We ran r2SCAN+rVV10 on Au4InSb3 (space group P-6m2, #187) and found that its width of the photon-energy range with indefinite permittivity is 0.00 eV, its chroma is 4, its L* is 88, its red–green coordinate a* is -1, its color coordinate b* is 3 and its lowest plasma energy Ep over electric-field directions is 5.32 eV. We ran r2SCAN meta-GGA on Ca7Tl3O2 (space group Cmmm) and found that its width of the photon-energy range with indefinite permittivity is 0.18 eV, its chroma is 5, its L* is 72, its red–green coordinate a* is 5, its color coordinate b* is 1 and its lowest plasma energy Ep over electric-field directions is 1.58 eV. When AlPdSm (space group Pnma, #62) is calculated with r2SCAN meta-GGA, the width of the photon-energy range with indefinite permittivity is 0.00 eV, the chroma is 5, the L* is 79, the red–green coordinate a* is -1, the color coordinate b* is 5 and the lowest plasma energy Ep over electric-field directions is 2.66 eV. When HoIrSi3 (space group I4mm, #107) is calculated with r2SCAN meta-GGA, the width of the photon-energy range with indefinite permittivity is 0.00 eV, the chroma is 2, the L* is 78.1, the red–green coordinate a* is 2, the color coordinate b* is 0.0 and the lowest plasma energy Ep over electric-field directions is 4.20 eV. We ran r2SCAN meta-GGA on B2CoFe2 (space group Cmmm, #65) and found that its width of the photon-energy range with indefinite permittivity is 0.00 eV, its chroma is 1, its L* is 74, its red–green coordinate a* is -1, its color coordinate b* is 1 and its lowest plasma energy Ep over electric-field directions is 4.65 eV. We ran r2SCAN meta-GGA on Co2MnSn (space group Fm-3m, #225) and found that its width of the photon-energy range with indefinite permittivity is 0.00 eV, its chroma is 6, its L* is 74.7, its red–green coordinate a* is 0.00, its color coordinate b* is -6 and its lowest plasma energy Ep over electric-field directions is 5.22 eV. We ran r2SCAN meta-GGA on NSc2 (space group R-3m, #166) and found that its width of the photon-energy range with indefinite permittivity is 0.00 eV, its chroma is 20, its L* is 70, its red–green coordinate a* is 2, its color coordinate b* is 20 and its lowest plasma energy Ep over electric-field directions is 2.03 eV. We ran r2SCAN meta-GGA on Hf4N4Ti (space group I4/m, #87) and found that its width of the photon-energy range with indefinite permittivity is 0.00 eV, its chroma is 6, its L* is 85, its red–green coordinate a* is -1, its color coordinate b* is 6 and its lowest plasma energy Ep over electric-field directions is 2.81 eV. We ran r2SCAN meta-GGA on MoZn7 (space group Fm-3m, #225) and found that its width of the photon-energy range with indefinite permittivity is 0.00 eV, its chroma is 8, its L* is 76, its red–green coordinate a* is -1, its color coordinate b* is -8 and its lowest plasma energy Ep over electric-field directions is 4.39 eV. When Sc4BSe3 (space group Cmmm) is calculated with r2SCAN meta-GGA, the width of the photon-energy range with indefinite permittivity is 0.01 eV, the chroma is 6, the L* is 62, the red–green coordinate a* is 5, the color coordinate b* is 2 and the lowest plasma energy Ep over electric-field directions is 2.97 eV. When Pd3SbSn2 (space group Cmcm, #63) is calculated with r2SCAN+rVV10, the width of the photon-energy range with indefinite permittivity is 0.00 eV, the chroma is 7, the L* is 84.5, the red–green coordinate a* is -3, the color coordinate b* is 7 and the lowest plasma energy Ep over electric-field directions is 5.55 eV. We ran r2SCAN+D4 on Si2Te (space group Cmcm, #63) and found that its width of the photon-energy range with indefinite permittivity is 0.12 eV, its chroma is 4, its L* is 64, its red–green coordinate a* is -1, its color coordinate b* is -4 and its solar absorptance of a flat surface is 69 %. When Ca2Cu6La (space group Imma, #74) is calculated with r2SCAN meta-GGA, the width of the photon-energy range with indefinite permittivity is 0.00 eV, the chroma is 7, the L* is 80.7, the red–green coordinate a* is 0.00, the color coordinate b* is 7 and the lowest plasma energy Ep over electric-field directions is 3.33 eV. When NYZr (space group P-6m2, #187) is calculated with r2SCAN meta-GGA, the width of the photon-energy range with indefinite permittivity is 0.00 eV, the chroma is 2, the L* is 73, the red–green coordinate a* is -2, the color coordinate b* is 1 and the lowest plasma energy Ep over electric-field directions is 1.87 eV. We ran r2SCAN+rVV10 on BiGeIn (space group Pnma, #62) and found that its width of the photon-energy range with indefinite permittivity is 0.00 eV, its chroma is 1, its L* is 92, its red–green coordinate a* is 0.00, its color coordinate b* is 1 and its lowest plasma energy Ep over electric-field directions is 5.49 eV. We ran r2SCAN+rVV10 on BiGaLaSb (space group C2221, #20) and found that its width of the photon-energy range with indefinite permittivity is 0.27 eV, its chroma is 2, its L* is 75, its red–green coordinate a* is 0.00, its color coordinate b* is -2 and its lowest plasma energy Ep over electric-field directions is 0.82 eV.